DFT results

Q: What does SOGGA11 give for Ni6Pt2Fe6CoMn (space group Cm)?
A: The magnetization M is 1.45 μB per atom.

Task: estimate the PBEsol result for Ni7Co2Fe3 (space group C2) ((001) biaxial strain, ε_∥ = +2%, ε_⊥ = 0).
Answer: magnetization M 1.33 μB per atom

Task: estimate the PBEsol result for Cu7Ni5 (space group Cmmm).
Answer: magnetization M 0.09 μB per atom

Task: estimate the LDA result for NiPtRhOs (space group Pmmm) (with the lattice vectors of FeRhPtNi).
Answer: magnetization M 0.00 μB per atom